DFT results

| formula | system | functional | remark | result |
|---|---|---|---|---|
| SiH3(NiPr2) adsorbed on bare Cu2O(111) | coverage 0.81 per nm², intact | ωB97M-V//r2SCAN+rVV10 | not checked against measurements; at best metastable, as a reacted form is lower in r2SCAN+rVV10 | adsorption energy E_ads (negative = exothermic) -1.36 eV |
| Cl₂ on the OH/H-terminated Si₀.₅Ge₀.₅(100) surface (OH on each dimer's Si, H on its Ge, on alternate sides of the row) | associative (non-dissociative) adsorption at 0.82 nm⁻² | RPBE-D3//r2SCAN+rVV10 | not checked against measurements; one random arrangement of the alloy; at best metastable, as a reacted form is lower in r2SCAN+rVV10 | adsorption energy E_ads (negative = exothermic) -0.35 eV |
| SiH₄ adsorbed on the Rh(211) surface with 1.7 preadsorbed acetylacetonate ligands per nm² | 1.78 nm² cell, acac: acetylacetonate | optB88-vdW//rev-vdW-DF2 | the same calculation in rev-vdW-DF2 missed its lab check on clean surfaces; an adsorbed state may be short-lived; only a state on top of the layer, and a chemisorbed one may have been missed; it may split as it lands | E_ads (negative if bound) -0.34 eV |
| Si₂Cl₆/C54-TiSi₂(111) (Si termination, Cl precoverage 8.8 nm⁻²) | surface cell area 1.36 nm² | RPBE//rev-vdW-DF2 | the same calculation in rev-vdW-DF2 missed its lab check on clean surfaces; the surface itself rearranges; the layer rearranges into a lower form than its reference; the layer has a lower arrangement that the search missed; the search may have missed a lower arrangement of the layer; may include a further rebuilding of the surface | E_ads (negative if bound) 0.38 eV; adsorption energy penalty vs. the clean surface (positive = weaker binding) 0.00 eV |
| SiHCl3 adsorbed on Ni/Si-terminated NiSi(111) precovered with 1.7 CH2CHCH2 per nm² | 1.16 nm² cell | optB88-vdW//rev-vdW-DF2 | the same calculation in rev-vdW-DF2 missed its lab check on clean surfaces | E_ads (negative if bound) -0.58 eV; adsorption energy penalty vs. the clean surface (positive = weaker binding) -0.08 eV |
| HCHO adsorbed on the Al-terminated NiAl(100) surface | - | r2SCAN+rVV10//rev-vdW-DF2 | the same calculation in rev-vdW-DF2 missed its lab check | E_ads (negative if bound) -2.97 eV; formation energy relative to CH₄(g), H₂O(g) and H₂(g) -0.36 eV |
| additional Cl adatom on Al/Rh-terminated RhAl(110) already covered with 6.9 Cl per nm² | surface cell area 1.01 nm² | rev-vdW-DF2 | this method missed its lab check on clean surfaces | E_ads (negative if bound) -3.16 eV; adsorption energy penalty vs. the clean surface (positive = weaker binding) 0.39 eV |
| RuF₅ on Ru(0001) with 15.7 preadsorbed Zn atoms per nm² | surface cell area 1.02 nm² | optB88-vdW//rev-vdW-DF2 | the same calculation in rev-vdW-DF2 missed its lab check on clean surfaces; an adsorbed state may be short-lived; it may split as it lands | E_ads (negative if bound) -3.06 eV; adsorption energy penalty vs. the clean surface (positive = weaker binding) 1.45 eV |
| CH4 adsorbed on bare tetragonal SrTiO3(001), TiO2-ended | coverage 0.83 per nm², intact | HSE06-D3//r2SCAN+rVV10 | the real surface's reconstruction is left out | adsorption energy E_ads (negative = exothermic) -0.29 eV |
| Ta(NMe2)5 adsorbed on bare Ta(110) | coverage 0.81 per nm², intact | r2SCAN+rVV10 | this method missed its lab check; partly dissociated, with a bond stretched by over 18%; at best metastable, as a reacted form is lower in r2SCAN+rVV10 | adsorption energy E_ads (negative = exothermic) -2.19 eV |
| MoCl₅ adsorbed on CH₃-precovered Mo(321) with 7.2 CH₃ per nm² | surface cell area 1.11 nm² | RPBE//rev-vdW-DF2 | the same calculation in rev-vdW-DF2 missed its lab check on clean surfaces; the layer rearranges into a higher form than its reference, and a lower one may exist; the search may have missed a lower arrangement of the layer | E_ads (negative if bound) 0.67 eV |
| SiH4 adsorbed on Si-terminated tetragonal MoSi2(112) precovered with 6.5 Br per nm² | 1.24 nm² cell | optB88-vdW//rev-vdW-DF2 | the same calculation in rev-vdW-DF2 missed its lab check on clean surfaces; the surface itself rearranges; the layer has a lower arrangement that the search missed | E_ads (negative if bound) -0.31 eV; adsorption energy penalty vs. the clean surface (positive = weaker binding) -0.03 eV |
| TiI4 adsorbed on Al-terminated Al3Ti(110) precovered with 17.1 Al per nm² | 1.4 nm² cell | rev-vdW-DF2 | this method missed its lab check on clean surfaces; an adsorbed state may be short-lived; it may split as it lands | E_ads (negative if bound) -1.76 eV; adsorption energy penalty vs. the clean surface (positive = weaker binding) 0.68 eV |
| AlCl₃ on RuAl(100) with Al termination and an Cl precoverage of 5.6 per nm² | surface cell area 1.07 nm² | RPBE//rev-vdW-DF2 | the same calculation in rev-vdW-DF2 missed its lab check on clean surfaces; the search may have missed a lower arrangement of the layer | E_ads (negative if bound) -0.46 eV; adsorption energy penalty vs. the clean surface (positive = weaker binding) 1.22 eV |
| W(CO)₆ on Si(111) terminated by one Cl atom per surface Si atom | associative (non-dissociative) adsorption at 0.87 nm⁻² | HSE06-D3//r2SCAN+rVV10 | not checked against measurements | adsorption energy E_ads (negative = exothermic) -0.39 eV |
| SiH₂Cl₂ on clean Ge(111)-(2×2) with adatoms and rest atoms | associative (non-dissociative) adsorption at 0.60 nm⁻² | ωB97M-V//r2SCAN+rVV10 | the same calculation in r2SCAN+rVV10 missed its lab check; at best metastable, as a reacted form is lower in r2SCAN+rVV10 | adsorption energy E_ads (negative = exothermic) -0.51 eV |
| SiH₃N(CH₃)₂ adsorbed on Si-terminated tetragonal WSi₂(112) precovered with 4.0 N(CH₃)₂ per nm² | surface cell area 1.24 nm² | r2SCAN+rVV10//rev-vdW-DF2 | the same calculation in rev-vdW-DF2 missed its lab check on clean surfaces | E_ads (negative if bound) -0.41 eV |
| EtSH adsorbed on GaN(10-10), with one F on each top Ga and one H on each top N | associative (non-dissociative) adsorption at 1.01 nm⁻² | RPBE-D3//r2SCAN+rVV10 | not checked against measurements | adsorption energy E_ads (negative = exothermic) -0.67 eV |
| atomic Cl adsorbed on Al-terminated θ-CuAl2(001) precovered with 6.2 C2H5 per nm² | 1.46 nm² cell | optB88-vdW//rev-vdW-DF2 | the same calculation in rev-vdW-DF2 missed its lab check on clean surfaces; the surface itself rearranges; the layer has a lower arrangement that the search missed | E_ads (negative if bound) -3.36 eV; adsorption energy penalty vs. the clean surface (positive = weaker binding) 0.57 eV |
| EtSH adsorbed on hydroxylated monoclinic ZrO2(001), with 7.5 bridging OH per nm² | coverage 0.93 per nm², intact | ωB97M-V//r2SCAN+rVV10 | not checked against measurements | adsorption energy E_ads (negative = exothermic) -0.90 eV |
| adsorbed I atom on Cl-precovered Ir(111), Cl precoverage 7.8 × 10¹⁴ cm⁻² | surface cell area 1.03 nm² | optB88-vdW//rev-vdW-DF2 | the same calculation in rev-vdW-DF2 missed its lab check on clean surfaces; the layer rearranges into a higher form than its reference, and a lower one may exist; the search may have missed a lower arrangement of the layer | E_ads (negative if bound) -2.10 eV; adsorption energy penalty vs. the clean surface (positive = weaker binding) 0.92 eV |
| CH3COOH/TiC(100) (clean surface) | associative (non-dissociative) adsorption at 0.82 nm⁻² | rev-vdW-DF2 | the same calculation in r2SCAN+rVV10 missed its lab check | adsorption energy E_ads (negative = exothermic) -0.98 eV |
| atomic I adsorbed on Ru/Si-terminated CsCl-type RuSi(110) precovered with 16.5 Ru per nm² | 0.97 nm² cell | optB88-vdW//rev-vdW-DF2 | the same calculation in rev-vdW-DF2 missed its lab check on clean surfaces; the program warned about an electronic state | E_ads (negative if bound) -3.63 eV; adsorption energy penalty vs. the clean surface (positive = weaker binding) -0.96 eV |
| PH₃ adsorbed on hydroxylated α-Al₂O₃(0001), with 5.1 terminal OH and 5.1 bridging OH per nm² | associative (non-dissociative) adsorption at 0.73 nm⁻² | ωB97M-V//r2SCAN+rVV10 | not checked against measurements | adsorption energy E_ads (negative = exothermic) -0.38 eV |
| Co(acac)2 adsorbed on Co/Si-terminated CoSi(100) precovered with 6.4 Cl per nm² | 1.56 nm² cell, acac: acetylacetonate | rev-vdW-DF2 | this method missed its lab check on clean surfaces | E_ads (negative if bound) -1.33 eV |
| SiH₄ adsorbed on the Si-terminated (111) face of CoSi₂ after preadsorption of 1.8 PF₃ species per nm² | surface cell area 1.12 nm² | optB88-vdW//rev-vdW-DF2 | the same calculation in rev-vdW-DF2 missed its lab check on clean surfaces | E_ads (negative if bound) -0.31 eV; adsorption energy penalty vs. the clean surface (positive = weaker binding) -0.05 eV |
| SiH3CH3 adsorbed on Si-terminated MnP-type RhSi(011) (axes b < a < c) precovered with 8.8 CH3 per nm² | 1.58 nm² cell | RPBE//rev-vdW-DF2 | the same calculation in rev-vdW-DF2 missed its lab check on clean surfaces; the layer rearranges into a lower form than its reference; the search may have missed a lower arrangement of the layer | E_ads (negative if bound) 0.12 eV |
| Al(CH3CH(CH2)CH3)3 adsorbed on Al/Sc-terminated Al3Sc(111) precovered with 3.4 N(CH3)2 per nm² | 2.03 nm² cell | rev-vdW-DF2 | this method missed its lab check on clean surfaces | E_ads (negative if bound) -0.46 eV |
| H₂O₂ on C-type (bixbyite) In₂O₃(111) after fluorination to 3.4 bridging F per square nanometre | associative (non-dissociative) adsorption at 0.56 nm⁻² | RPBE-D3//r2SCAN+rVV10 | not checked against measurements | adsorption energy E_ads (negative = exothermic) -0.97 eV |
| cyclo-[CH₂CH₂CH₂CH₂CH₂] on Si-terminated Mo₅Si₃(110) | - | rev-vdW-DF2 | this method missed its lab check | E_ads (negative if bound) -0.45 eV; formation energy referenced to gas-phase CH₄ and H₂ 3.00 eV |
| TaCl₅ on wurtzite-type ZnO(10-10) bearing 3.0 singly coordinated OH, 3.0 bridging OH and 3.0 molecular H₂O per nm² | associative (non-dissociative) adsorption at 0.75 nm⁻² | ωB97M-V//r2SCAN+rVV10 | not checked against measurements; a bond of the surface opens | adsorption energy E_ads (negative = exothermic) -2.77 eV |
| adsorbed Co(CO)₃(NO) on CoAl(110) (mixed Al/Co termination, CH₃CH(CH₂)CH₃ precoverage 2.2 nm⁻²) | surface cell area 0.91 nm² | r2SCAN+rVV10//rev-vdW-DF2 | the same calculation in rev-vdW-DF2 missed its lab check on clean surfaces; an adsorbed state may be short-lived; it may split as it lands; the slab's lower magnetic state isn't used | E_ads (negative if bound) -3.37 eV |